Simulation summary

According to HSE06, K on Al's site in wurtzite AlN (P63mc) (charge +1, spin 3/2, about C3v symmetry, nucleus: N with 3 Al at 1.82 to 1.83 Å and 1 K at 2.39 Å, 3.78 Å from the atom with the most spin) (remark: a state with opposed spins is lower; the ground state is unsure) has a principal component of A(¹⁴N) with the smallest absolute value of -0.20 MHz, an intermediate-magnitude principal value of the ¹⁴N hyperfine tensor of -0.20 MHz, a principal ¹⁴N hyperfine coupling constant of largest magnitude of 1.89 MHz and a core-polarization correction to the ¹⁴N Fermi-contact hyperfine coupling of -0.65 MHz.